{"formula": "rutile hafnium oxide", "sg": "P4_2/mnm, no. 136", "case": "(100) surface, 7.2 Å thick film", "xc": "DFT (PBEsol)", "surface energy [J/m2]": 1.45}
{"formula": "tetragonal YScN2", "sg": "P4/mmm, no. 123", "case": "(110) surface, 11.8 Å thick film", "xc": "DFT (PBE)", "remark": "doubtful: the gap is so narrow that the bands may be crossed or inverted", "theoretical smallest direct gap [eV]": 0.100}
{"formula": "orthorhombic iron tetraboride", "case": "(010) surface, 7.9 Å thick film", "xc": "DFT (PBEsol)", "remark": "doubtful", "density of states within about 0.2 eV of the Fermi level [states/eV per atom]": 0.365}
{"formula": "monoclinic Hf2SnS6", "sg": "C2/m, no. 12", "case": "2D sheet, 1L", "xc": "r2SCAN+D3(BJ)", "cleavage energy [J/m2]": 0.30}
{"formula": "hexagonal SbVS4", "sg": "P-6m2, no. 187", "case": "Ge-for-Sb substitution (Ge_Sb), substitution level 1/4", "xc": "DFT-LDA", "remark": "doubtful", "net spin moment of the cell [μB]": 1.313}
{"formula": "rhombohedral KNbO3", "sg": "R3m", "case": "Ta substituting for Nb, 1 in 7", "xc": "r2SCAN meta-GGA", "remark": "doubtful: it includes the strain energy of another functional's geometry", "substitution energy [eV]": -1.21}
{"formula": "tetragonal Al4Sb3Bi", "sg": "P-4m2, no. 115", "xc": "HSE06@PBE", "theoretical band gap [eV]": 1.39}
{"formula": "tetragonal CoNiSi4", "sg": "I4_1/amd, no. 141", "case": "(110) surface, 5.7 Å thick film", "xc": "MACE-MPA-0 (machine-learned potential)", "surface energy [J/m2]": 1.41}